First-principles data

When a sheet of SnZrTiS6 is calculated with HSE03, the VBM depth below vacuum is 6.92 eV.